Simulation summary

* Zn₂TiMg (P4/mmm), Hg-on-Zn substitution, sublattice concentration 1/16: DFT-r2SCAN mean density of states in a window of roughly ±0.4 eV centred on E_F 0.540 states/eV per atom
* GaTi₂C MAX phase, Si-on-C substitution, 12.5% Si doping: DFT-PBEsol mean density of states in a window of roughly ±0.4 eV centred on E_F 0.426 states/eV per atom
* AlZn₃Ag₁₂ (P4/mmm), neutral C in an interstitial position, 32 atoms per supercell: DFT-r2SCAN mean density of states in a window of roughly ±0.4 eV centred on E_F 0.263 states/eV per atom
* WP2 (Cmc21), Co substituting for W, 1 in 12: DFT-HSE06 mean density of states in a window of roughly ±0.4 eV centred on E_F 0.125 states/eV per atom
* Pd₂HfTe₆ (P3̄m1), Sn-on-Pd substitution, sublattice concentration 1/8: rVV10 mean density of states in a window of roughly ±0.4 eV centred on E_F 0.480 states/eV per atom
* AuPd₃YB (P6/mmm), Hf-on-Y substitution (18-fold site), sublattice concentration 1/6: DFT-PBEsol mean density of states in a window of roughly ±0.4 eV centred on E_F 0.409 states/eV per atom
* HfSnS2 (R-3m), neutral Sn vacancy, 36-atom cell: DFT-PBEsol mean density of states in a window of roughly ±0.4 eV centred on E_F 0.404 states/eV per atom
* SnNiPtSc (F4̄3m), neutral Sn-on-Pt antisite, 32 atoms per supercell: BEEF-vdW mean density of states in a window of roughly ±0.4 eV centred on E_F 0.514 states/eV per atom
* MoHfN₂ (P312): DFT-PBEsol mean density of states in a window of roughly ±0.4 eV centred on E_F 0.314 states/eV per atom
* 1T-vanadium diselenide, I-on-Se substitution, sublattice concentration 1/18: N12 mean density of states in a window of roughly ±0.4 eV centred on E_F 0.740 states/eV per atom, near-E_F spin polarization 9.64 %, total spin magnetic moment of the cell 2.387 Bohr magnetons, maximum local spin moment 0.602 Bohr magnetons
* ordered Hf₀.₅Zr₀.₅B₂ (P6/mmm), Na-on-Zr substitution, sublattice concentration 1/4: rev-vdW-DF2 mean density of states in a window of roughly ±0.4 eV centred on E_F 0.144 states/eV per atom
* In₂Ni₆N (Fm3̄m): r²SCAN+rVV10 (remark: doubtful: the average over energy may be far from the value at the Fermi level itself, and can even change the other way) mean density of states in a window of roughly ±0.4 eV centred on E_F 0.575 states/eV per atom
* Pt₄HfScSi₂ (Amm2), neutral Hf-on-Pt antisite (site 2 of 2), 32 atoms per supercell: r²SCAN+SOC mean density of states in a window of roughly ±0.4 eV centred on E_F 0.344 states/eV per atom
* FeAl (iron monoaluminide) (Pm3̄m), Cr-on-Al substitution, sublattice concentration 1/16: v2-sregTM mean density of states in a window of roughly ±0.4 eV centred on E_F 1.015 states/eV per atom, near-E_F spin polarization -62.67 %, maximum local spin moment 0.610 Bohr magnetons
* TaS2 (R-3m): r²SCAN+D3(BJ) mean density of states in a window of roughly ±0.4 eV centred on E_F 0.436 states/eV per atom
* LiPoSeS (F222): DFT-HSE06 mean density of states in a window of roughly ±0.4 eV centred on E_F 0.168 states/eV per atom
* CrWB₂ (I4₁md), (110) slab, thickness t = 6.4 Å: DFT-HSE06 mean density of states in a window of roughly ±0.4 eV centred on E_F 0.347 states/eV per atom
* NiGa₇Co₈ (I4/mmm), dopants on nearby sites: DFT-PBEsol mean density of states in a window of roughly ±0.4 eV centred on E_F 0.795 states/eV per atom, near-E_F spin polarization -2.98 %, total spin magnetic moment of the cell 0.796 Bohr magnetons, maximum local spin moment 0.127 Bohr magnetons
* A15 Mo3Si (Pm-3n), Na substituting for Mo, 1 in 24: DFT (LDA) mean density of states in a window of roughly ±0.4 eV centred on E_F 0.498 states/eV per atom
* Rh₂Ca₂As (P1̄), P-on-As substitution, sublattice concentration 1/6: WC mean density of states in a window of roughly ±0.4 eV centred on E_F 0.366 states/eV per atom
* SnAu₄Mg₃ (Im3̄m), Sb-on-Sn substitution, sublattice concentration 1/4: DFT-HSE06 mean density of states in a window of roughly ±0.4 eV centred on E_F 0.239 states/eV per atom
* CoRu₂ (P3̄m1), Pd-on-Ru substitution, sublattice concentration 1/18: DFT-r2SCAN mean density of states in a window of roughly ±0.4 eV centred on E_F 1.122 states/eV per atom, near-E_F spin polarization -16.13 %, maximum local spin moment 2.003 Bohr magnetons
* MnAsSe₄, Ti-on-Mn substitution in a sheet, 25% Ti doping: GAM mean density of states in a window of roughly ±0.4 eV centred on E_F 0.329 states/eV per atom, near-E_F spin polarization 13.26 %, total spin magnetic moment of the cell 6.796 Bohr magnetons, maximum local spin moment 3.089 Bohr magnetons
* ordered Hf₀.₅Ti₁.₅Pd (P4mm), neutral Hf-on-Ti antisite (site 1 of 3), 24 atoms per supercell: DFT-r2SCAN mean density of states in a window of roughly ±0.4 eV centred on E_F 0.678 states/eV per atom
* Fe₁₁Si₅ (Pm3̄m): DFT-PBEsol mean density of states in a window of roughly ±0.4 eV centred on E_F 0.778 states/eV per atom, near-E_F spin polarization 39.64 %, maximum local spin moment 2.565 Bohr magnetons
* Ta5Mn (Cmmm): DFT-r2SCAN mean density of states in a window of roughly ±0.4 eV centred on E_F 0.944 states/eV per atom
* Au₂Sr₂Ge₃ (Cmcm): DFT-r2SCAN mean density of states in a window of roughly ±0.4 eV centred on E_F 0.310 states/eV per atom
* Ga₂NbV₂ (P4/mbm): DFT-r2SCAN mean density of states in a window of roughly ±0.4 eV centred on E_F 0.552 states/eV per atom
* 1T-platinum diselenide, Ge-on-Pt substitution, sublattice concentration 1/9: HSE06+D3(BJ) (remark: doubtful: it relaxed to a cell whose proportions differ from the given one's by over 8%) mean density of states in a window of roughly ±0.4 eV centred on E_F 0.156 states/eV per atom
* Ta2WMoSe8 (P-6m2): r²SCAN-L mean density of states in a window of roughly ±0.4 eV centred on E_F 0.371 states/eV per atom
* AuScMg (P6̄2m), Pt-on-Au substitution (next to 3 Mg and 6 Sc), sublattice concentration 1/9: HISS mean density of states in a window of roughly ±0.4 eV centred on E_F 0.633 states/eV per atom
* LaAg6Al6 (C2/m), neutral Al-on-Ag antisite (site 1 of 3), 26-atom cell: DFT-PBEsol mean density of states in a window of roughly ±0.4 eV centred on E_F 0.329 states/eV per atom